r2SCAN on HSE06 geometries gives Cd substituting for Sn (CdSn) in rutile tin dioxide (charge 0, spin 1, about D2h symmetry, nucleus: Sn with 6 O at 2.06 Å, 7.07 Å from the atom with the most spin, mean of 2 alike) (remark: the isotropic part lacks core polarization) an isotropic ¹¹⁹Sn hyperfine coupling constant A_iso of 20.2 MHz and an anisotropic ¹¹⁹Sn hyperfine coupling constant b (A∥ = a + 2b) of -1.83 MHz.